Simulation summary

When the recoil ejection of S from the surface of copper (110) (clean starting surface, added sulfur coverage 8.4 nm⁻²) (kick along the outward normal to the S atom, which has 4 S-Cu bonds to the surface and is outermost, 0.72 nm² cell at 0 K, one trajectory after a recoil of 6.292 eV) is calculated with r²SCAN molecular dynamics, the S rise (t = 8.74 fs) is 0.53 Å, the S rise (t = 18.4 fs) is 1.06 Å, the S rise (t = 27.53 fs) is 1.50 Å, the S rise (t = 40.1 fs) is 2.02 Å, the S rise (t = 54.72 fs) is 2.53 Å and the S rise (t = 75.26 fs) is 3.07 Å.